Calculated properties

amorphous 1:2:1 indium-gallium-zinc oxide, O atom (bonded to 1 In, 1 Ga and 1 Zn; 3.61 Å from the defect) at interstitial H (charge -1; as a hydroxyl; nearest metals Ga at 2.2 Å, Zn at 2.4 Å, Zn at 2.5 Å, Ga at 2.5 Å and Zn at 2.6 Å)
functional: HSE06 on r2SCAN geometries
remark: such values missed their lab check; a learned potential made the glass; metals trap two of the electrons, and in HSE06 such forms are almost never as stable as charge +1; includes a lasting rearrangement of the glass
¹⁷O C_Q: 5.65 MHz

a-InZnO (In:Zn = 1:5), O atom (bonded to 3 Zn; 2.60 Å from the defect) at interstitial H (charge -1; as H on metal; nearest metals Zn at 1.7 Å, Zn at 1.7 Å, Zn at 2.9 Å, Zn at 3.1 Å and Zn at 3.2 Å)
functional: HSE06 on r2SCAN geometries
remark: such values missed their lab check; a learned potential made the glass; usually not the lowest form at this charge
¹⁷O C_Q: 4.63 MHz

a-InGaZnO₄ cooled at a rate of 3 × 10¹² K/s, O atom (bonded to 1 In, 1 Ga and 1 Zn; to 2 In, 1 Ga and 1 Zn without the defect; 3.21 Å from the defect) at an O vacancy (charge +2; the missing O was bonded to 1 In and 1 Ga; nearest metals In at 2.3 Å, Zn at 2.9 Å, Ga at 3.1 Å, In at 3.2 Å and In at 3.3 Å)
functional: LAK on r2SCAN geometries
remark: such values missed their lab check; a learned potential made the glass; includes a lasting rearrangement of the glass; the sign means little, as η is near 1
¹⁷O C_Q: -3.55 MHz

amorphous In-Ga-Zn oxide (In:Ga:Zn = 1:4:1), O atom (bonded to 2 Ga and 1 Zn at 1.86 to 1.97 Å), defect-free, quenched sample 7
functional: r2SCAN with semicore states
remark: such values missed their lab check; a learned potential made the glass
¹⁷O C_Q: 4.07 MHz

amorphous 3:1:1 indium-gallium-zinc oxide, O atom (bonded to 1 In and 2 Ga; to 2 In and 2 Ga without the defect; 3.60 Å from the defect) at an O vacancy holding one H (charge +1; as H on metal; the missing O was bonded to 2 In and 2 Zn; nearest metals Zn at 1.7 Å, Zn at 1.8 Å, In at 2.5 Å, In at 2.7 Å and Zn at 3.6 Å)
functional: LAK on r2SCAN geometries
remark: such values missed their lab check; a learned potential made the glass
¹⁷O C_Q: 4.70 MHz

amorphous Ga-Zn oxide (Ga:Zn = 5:1), O atom (bonded to 3 Ga and 1 Zn; to 2 Ga and 1 Zn without the defect; 2.65 Å from the defect) at an O vacancy (charge 0; the missing O was bonded to 3 Ga; nearest metals Ga at 1.3 Å, Ga at 1.4 Å, Ga at 3.0 Å, Ga at 3.2 Å and Ga at 3.5 Å)
functional: DFT-r2SCAN
remark: such values missed their lab check; a learned potential made the glass; includes a lasting rearrangement of the glass
¹⁷O C_Q: 2.00 MHz
EFG tensor asymmetry: 0.55

a-InZnO (In:Zn = 1:2), O atom (neighbours Zn at 1.90 Å (which has 4 O), Zn at 1.91 Å (4 O), Zn at 1.92 Å (4 O); 2.16 Å from the defect) at an O vacancy (charge 0; the missing O was bonded to 2 In and 2 Zn; nearest metals Zn at 2.1 Å, Zn at 2.2 Å, In at 2.3 Å, In at 2.6 Å and Zn at 3.3 Å)
functional: HSE06 on r2SCAN geometries
remark: such values missed their lab check; a learned potential made the glass
¹⁷O C_Q: 4.81 MHz
EFG tensor asymmetry: 0.21

amorphous In-Ga oxide (In:Ga = 1:5), O atom (bonded to 1 In and 2 Ga at 1.86 to 2.13 Å), defect-free, quenched sample 3
functional: r2SCAN with semicore states
remark: such values missed their lab check; a learned potential made the glass
¹⁷O C_Q: 5.88 MHz

a-InGaO (In:Ga = 1:2), O atom (bonded to 1 In and 2 Ga; 2.77 Å from the defect) at an O vacancy (charge +2; the missing O was bonded to 1 In and 3 Ga; nearest metals Ga at 1.8 Å, Ga at 2.3 Å, In at 2.8 Å, Ga at 3.2 Å and Ga at 3.5 Å)
functional: LAK on r2SCAN geometries
remark: such values missed their lab check; a learned potential made the glass
¹⁷O C_Q: 5.40 MHz

amorphous 10:1:1 indium-gallium-zinc oxide, O atom (bonded to 3 In; 3.38 Å from the defect) at an O vacancy (charge +2; the missing O was bonded to 4 In; nearest metals In at 2.1 Å, In at 2.4 Å, In at 2.4 Å, In at 2.7 Å and In at 3.6 Å)
functional: LAK on r2SCAN geometries
remark: such values missed their lab check; a learned potential made the glass
¹⁷O C_Q: 5.22 MHz

a-InZnO (In:Zn = 1:1), O atom (bonded to 3 In and 1 Zn at 1.93 to 2.62 Å), pristine structure from quench run 7
functional: LAK on r2SCAN geometries
remark: such values missed their lab check; a learned potential made the glass
¹⁷O C_Q: -2.92 MHz

amorphous 4:1:1 indium-gallium-zinc oxide, O atom (bonded to 4 In; 2.98 Å from the defect) at an O vacancy (charge 0; the missing O was bonded to 4 In; nearest metals In at 1.8 Å, In at 2.0 Å, In at 2.4 Å, In at 2.7 Å and In at 3.6 Å)
functional: DFT-r2SCAN
remark: such values missed their lab check; a learned potential made the glass; it may ionize in a larger cell
¹⁷O C_Q: -1.84 MHz
EFG tensor asymmetry: 0.79

amorphous 3:2:1 indium-gallium-zinc oxide, O atom (of a hydroxyl; neighbours Zn at 2.01 Å (which has 4 O), Ga at 2.03 Å (5 O), Zn at 2.12 Å (4 O); H at 0.992 Å; 0.99 Å from the defect) at interstitial H (charge +1; as a hydroxyl; nearest metals Ga at 2.4 Å, Zn at 2.4 Å, Zn at 2.6 Å, In at 2.6 Å and In at 2.7 Å)
functional: HSE06 on r2SCAN geometries
remark: such values missed their lab check; a learned potential made the glass
¹⁷O C_Q: -4.57 MHz
EFG tensor asymmetry: 0.80

amorphous 2:3:1 indium-gallium-zinc oxide, O atom (bonded to 1 Ga and 3 Zn at 1.88 to 2.07 Å), pristine structure from quench run 5
functional: r2SCAN with semicore states
remark: such values missed their lab check; a learned potential made the glass
¹⁷O C_Q: -2.02 MHz

a-GaZnO (Ga:Zn = 1:1), O atom (bonded to 2 Ga and 1 Zn; to 2 Ga and 2 Zn without the defect; 2.03 Å from the defect) at an O vacancy (charge +2; the missing O was bonded to 2 Ga and 1 Zn; nearest metals Zn at 1.6 Å, Ga at 2.2 Å, Ga at 2.6 Å, Zn at 3.2 Å and Ga at 3.3 Å)
functional: LAK on r2SCAN geometries
remark: such values missed their lab check; a learned potential made the glass; includes a lasting rearrangement of the glass
¹⁷O C_Q: 5.37 MHz

amorphous 5:1:6 indium-gallium-zinc oxide, O atom (bonded to 3 In and 1 Zn at 2.03 to 2.34 Å), pristine structure from quench run 5
functional: r2SCAN with semicore states
remark: such values missed their lab check; a learned potential made the glass
¹⁷O C_Q: -3.30 MHz